Simulation summary

We ran DD-RSH-CAM on Nb_Al in cubic Al3InP4 (P-43m) (ordered phase of the alloy) and found that its zero phonon line (electron capture at charge +1) is 1.48 eV, its relaxation energy (electron capture at charge +1) is 0.18 eV, its mean phonon energy (electron capture at charge +1) is 41 meV, its lower bound on the Huang Rhys factor (electron capture at charge +1) is 4.5, its classical barrier to nonradiative capture (electron capture at charge +1) is 2.32 eV and its emission peak if radiative (electron capture at charge +1) is 1.30 eV.
When Hf0.5Zr0.5O2 (polar orthorhombic, No. 29) doped with Ga and P on 3.12% and 3.12% of the cation sites respectively (zero external stress, one Hf15Zr15GaPO64 SQS supercell, one domain, index 1 for the long axis and 3 for the polar axis, pointing along P relative to fluorite) is calculated with GGA-PBEsol (remark: not checked against measurements), the piezoelectric constant d33 is -1.6 pm/V, the piezoelectric constant d31 is -4.5 pm/V, the piezoelectric constant d32 is -2.9 pm/V, the piezoelectric constant d15 is -3.5 pm/V, the piezoelectric constant d24 is 10.0 pm/V and the piezoelectric constant d33,f of a clamped film (along c) is -4.02 pm/V.